Computed values

We ran WC on SnPbSeTe (I-4m2) (remark: doubtful: it includes the strain energy of another functional's geometry) and found that its energy of mixing from Pb2SeTe and Sn2SeTe in the I41/amd structure is 3.127 meV/atom.

When neutral Ni$_{\mathrm{Al}}$ (site 1 of 5) in NiAg$_4$Al$_5$ (Pm) (40 atoms/cell) is calculated with optB86b-vdW, the density of states within about 0.4 eV of the Fermi level is 0.308 states/eV per atom.

We ran HSE06 on a film with its surfaces parallel to the (0001) planes of Ir$_2$In$_3$ (thickness ≈ 11 Å, Cd substituted for the outermost In) and found that its work function is 3.7 eV.

We ran r2SCAN on Hf$_6$Fe$_5$Ni (Immm) and found that its lowest optical phonon at the zone centre (negative if imaginary) is 83.68 cm⁻¹.

When an YScInN$_3$(010) slab (Pmmn) (4.7 Å slab) is calculated with SCAN+rVV10, the ionization energy is 4.0 eV.

When Ti2VAu (P42/mmc) is calculated with optPBE-vdW, the density of states within about 0.4 eV of the Fermi level is 1.075 states/eV per atom.

We ran MACE-MPA-0 (machine-learned potential) on Co$_{\mathrm{Pd}}$ in Sc$_4$Pd$_2$AuIn (R-3m) (substituted fraction x = 1/8) and found that its substitution energy is 1.3 eV.

We ran PBEsol on a film with its surfaces parallel to the (0001) planes of gadolinium(III) oxide (thickness ≈ 12 Å, S substituted for the outermost O) and found that its largest spin moment on one atom is 6.780 μB.

When neutral Sc$_{\mathrm{La}}$ in LaScZn$_4$ (F-43m) (24 atoms/cell) is calculated with MS0, the density of states within about 0.4 eV of the Fermi level is 0.668 states/eV per atom.

We ran HSE12 on a CsRbPtC$_2$(11-20) slab (P3m1) (5.5 Å slab) and found that its electron affinity is 0.5 eV.

When a Mg$_3$RhAl$_3$Si$_2$(10-10) slab (P-62m) (11.6 Å slab) is calculated with HSE06, the calculated band gap is 0.0 eV.

When MgZnPb$_4$Sn$_4$Te$_{10}$ (Pm) is calculated with WC, the calculated band gap is 0.3 eV.